Simulation summary

compound, system, theory, remark, result
borosilicate glass with four B to 15 Si (modelled as Si30B8O72), "reaction B-O + NH3 → B-NH2 + H-O of one molecule with one B-O bond, at one 1.36 Å bond picked as typical, with the attacked B bonded to 3 O, and the leaving O to 1 B and 1 Si at an angle of 145° to the bond", transition-state theory on r2SCAN+rVV10, not checked against measurements; the glass is a bond-switching model; other bonds change too; no tunnelling or back reaction, "log10 of the rate per bond in s⁻¹ (in equilibrium with the gas at 1 bar, 400 °C) -1.2; log10 of the rate per bond in s⁻¹ (in equilibrium with the gas at 1 bar, 900 °C) 1.5"
isolated neutral C–Au atom pair, "spin-polarized (unrestricted), lowest state found", scalar-relativistic LDA, unlike r2SCAN's, net number of unpaired spins (0.5 Å apart) 1